Computed values

clean Ru(0001) surface, reaction SiMe3(OMe) → SiMe3* + OMe* (SiMe3(OMe) = methoxytrimethylsilane), 1.01 nm² cell
functional: rev-vdW-DF2//r2SCAN+rVV10
remark: not checked against measurements
reaction energy (from the separated reactants to the adsorbed products, with the surface annealed): -1.00 eV

β-Si3N4, C at the Si position, charge -1, spin 1/2, about C1 symmetry, nucleus: Si with 4 N at 1.72 to 1.79 Å, 3.0 Å from the atom with the most spin
functional: PBEsol on HSE06 geometries
remark: this charge is never the stable one; the isotropic part lacks core polarization
isotropic ²⁹Si hyperfine coupling a: -77.3 MHz
axial ²⁹Si hyperfine coupling b (A∥ = a + 2b): -4.09 MHz

suspended 8-cation-layer-thick membrane cut parallel to the (010) plane of polar orthorhombic HfO2 (Pmn2_1), indexed on a 3.4 × 5.1 × 3.8 Å cell, bare
functional: HSE06 on r2SCAN+rVV10 geometries
remark: this method missed its lab check; it may have no barrier to the lower form; only metastable; the k-mesh can miss a band edge
ionisation energy (from the bulk band edge, mean of both faces): 9.16 eV

gas-phase protolysis Pt(CH3)3Cp + HCl → Pt(CH3)2CpCl + CH4
functional: PBE0-D3(BJ)//ωB97X-D3(BJ)
remark: the same calculation in ωB97M-V missed its lab check on transition metals' reaction enthalpies
reaction enthalpy at 298 K: -71.7 kJ/mol

wurtzite GaN in No. 186, Ta at the Ga position, in its lowest form at each charge
functional: DFT-HSE06
remark: not checked against measurements
change in formation energy at a hydrostatic volume change of -1.5% (charge +1, Fermi level at the valence band top): 113 meV
change in formation energy at a hydrostatic volume change of +1.5% (charge +1, Fermi level at the valence band top): -108 meV
change in formation energy at -2% biaxial strain in the (001) plane (charge +1, Fermi level at the valence band top): 373 meV
change in formation energy at +2% biaxial strain in the (001) plane (charge +1, Fermi level at the valence band top): -234 meV
change in formation energy at -1% strain under uniaxial stress along [100] in the most favourable orientation (charge +1, Fermi level at the valence band top): 83 meV
change in formation energy at +1% strain under uniaxial stress along [100] in the most favourable orientation (charge +1, Fermi level at the valence band top): -48 meV

hydroxylated monoclinic ZrO2(-111), with 4.5 bridging OH per nm², reaction [C5H7O2]* + Ru(tmm)(CO)3 → [C5H7O2]Ru(tmm)(CO)2* + CO (Ru(tmm)(CO)3 = tricarbonyl(trimethylenemethane)ruthenium) at a full inhibitor layer of acetylacetone (enol) (bound by Hacac + OH* → C5H7O2* + H2O; 3.0 per nm²), 1.33 nm² cell, gas at 10 Pa
functional: transition-state theory on optB88-vdW//r2SCAN+rVV10
remark: not checked against measurements; from a constrained structure, not a true saddle; the final products' energy is unknown; with estimated vibrations
log10 of the net rate per site in s⁻¹, ignoring competing reactions (150 °C): -53.1
log10 of the net rate per site in s⁻¹, ignoring competing reactions (250 °C): -43.1
log10 of the net rate per site in s⁻¹, ignoring competing reactions (350 °C): -36.2

clean W(110) surface, reaction HfCp(NMe2)3 → C11H22HfN3* + H* (by C-H scission; HfCp(NMe2)3 = (cyclopentadienyl)tris(dimethylamido)hafnium) at a full inhibitor layer of butanethiol (bound by BuSH → C4H9* + S* + ½ H2; 2.7 per nm²), 1.48 nm² cell, gas at 10 Pa
functional: transition-state theory on optB88-vdW//r2SCAN+rVV10
remark: not checked against measurements; an unconfirmed saddle; assumes that the H is carried off; the inhibitors move aside, over an unknown barrier; with estimated vibrations
log10 of the net rate per site in s⁻¹, ignoring competing reactions (150 °C): -10.7
log10 of the net rate per site in s⁻¹, ignoring competing reactions (250 °C): -10.1
log10 of the net rate per site in s⁻¹, ignoring competing reactions (350 °C): -9.6

Si(110) surface with its remaining dangling bonds terminated by H, reaction Ge2H6(g) → Ge2H5* + H* (dissociative adsorption) at two top atoms that surface each other across a trough (bare Si and bare Si), 1.25 nm² cell
functional: HSE06-D3(BJ)//r2SCAN+rVV10
remark: not checked against measurements
adsorption energy before reaction (negative if bound): -0.52 eV
reaction energy (from the separated reactants to the product): -2.86 eV

a-InGaZnO4, Ga atom (neighbours O at 1.82, 1.86 and 1.87 Å; H at 1.60 Å; nearest metal Ga at 3.14 Å; 1.6 Å from the defect) at an O vacancy holding two H (charge 0; as two H on metals; the missing O was bonded to 1 In, 1 Ga and 1 Zn; nearest metals Ga at 1.8 Å, Zn at 2.2 Å, In at 2.3 Å, Zn at 2.8 Å and Ga at 3.6 Å)
functional: HSE06 on r2SCAN geometries
remark: such values missed their lab check; a learned potential made the glass; includes a lasting rearrangement of the glass
quadrupole coupling C_Q of ⁷¹Ga: -7.6 MHz
field-gradient asymmetry η: 0.62

cubic Ir in No. 225, Co substitutional
functional: DFT-r2SCAN
remark: not checked against measurements
solution energy (against bulk Co): 0.07 eV

tetragonal (P42/nmc) HfO2 with Al on 3.12% of the cation sites and F on 1.56% of the anion sites, stress-free, one quasi-random Hf31AlO63F cell
functional: DFT-HSE06
remark: the same calculation in r2SCAN+rVV10 missed its lab check; the tetragonal cell is distorted, and is tetragonal only on average; functionals disagree widely
mean static permittivity (at fixed strain): 26.2
lowest principal static permittivity (at fixed strain): 17.7
middle principal static permittivity (at fixed strain): 30.3
highest principal static permittivity (at fixed strain): 30.6

gaseous SiF(NH2)3, name: triaminofluorosilane
functional: ωB97M-V//ωB97X-D3(BJ)
change in the cation's energy on relaxing from the neutral's geometry: -0.53 eV